low-density non-crystalline InGaZnO4 (mass density 5.24 g/cm³), O atom (neighbours Ga at 1.80 Å (which has 4 O), Zn at 1.92 Å (4 O), Zn at 1.94 Å (2 O); 2.68 Å from the defect) at an O vacancy (charge 0; the missing O was bonded to 1 Ga and 2 Zn; nearest metals Zn at 1.4 Å, Zn at 1.6 Å, Ga at 1.6 Å, Zn at 3.5 Å and Ga at 3.6 Å) | LAK on r2SCAN geometries (remark: such values missed their lab check; a learned potential made the glass) | quadrupole coupling C_Q of ¹⁷O 4.77 MHz | field-gradient asymmetry η 0.80